Calculated properties

Calculations on the reaction Ir(EtCp)(cod)* + O* → Ir(cyclo[CH2CH2CHCHCH2CHCHCH])(EtCp)* + OH* on Ir(100) (cod: 1,5-cyclooctadiene) with harmonic transition-state theory on optB88-vdW//rev-vdW-DF2 (remark: the same calculation in rev-vdW-DF2 missed its lab check on barriers) yield a log10(kf/s⁻¹) at 200 °C, per site at unit coverages of 2.9, a log10(kf/s⁻¹) at 300 °C, per site at unit coverages of 4.6 and a log10(kf/s⁻¹) at 400 °C, per site at unit coverages of 5.9.
Calculations on the surface step Mo(C6H6)(CO)3* → Mo(cyclo[CCHCHCHCHCH])(CO)3* + H* on an Mo(110) surface pre-dosed with 9.1 CO per nm² (slab area 1.75 × 10⁻¹⁴ cm² per cell) with harmonic transition-state theory on rev-vdW-DF2 (remark: this method missed its lab check on clean surfaces' barriers; the barrier may be too high, as the path starts above the reactants' lowest state; may be too fast, as any rise to the separated fragments isn't counted) yield a log10 of the forward rate coefficient in s⁻¹ at 200 °C of -14.7, a log10 of the forward rate coefficient in s⁻¹ at 300 °C of -9.7 and a log10 of the forward rate coefficient in s⁻¹ at 400 °C of -6.1.
With harmonic transition-state theory on optB88-vdW//rev-vdW-DF2, we obtain for the decomposition of surface-bound Pt(CH2CHCH2)2 to surface-bound Pt(CH2CHCH2)(CH2CHCH) and H on Si-terminated PtSi(011) (b < a < c) bearing an Pt precoverage of 17.7 per nm² (slab area 1.58 × 10⁻¹⁴ cm² per cell) (remark: the same calculation in rev-vdW-DF2 missed its lab check on clean surfaces' barriers; the surface itself rearranges; DFT didn't follow the whole path; may be too fast, as any rise to the separated fragments isn't counted) a log10 of the forward rate coefficient in s⁻¹ at 200 °C of -0.9, a log10 of the forward rate coefficient in s⁻¹ at 300 °C of 1.5 and a log10 of the forward rate coefficient in s⁻¹ at 400 °C of 3.1.
Calculations on the reaction MoCp2* + H* → Mo(Cp)* + CpH* on Si-terminated Mo3Si(110) with harmonic transition-state theory on RPBE//rev-vdW-DF2 (remark: an adsorbate's ring lies on the surface, and has nearly left its metal; the saddle is only one stage's, and another may be higher; DFT didn't follow the whole path) yield a log10(kf/s⁻¹) at 200 °C, per site at unit coverages of 10.2, a log10(kf/s⁻¹) at 300 °C, per site at unit coverages of 10.8 and a log10(kf/s⁻¹) at 400 °C, per site at unit coverages of 11.2.